Computed values

## Nb5TcNi2B6 (No. 8), (20-1) slab, without spin polarization
r2SCAN results
E_surf: 3.18 J/m²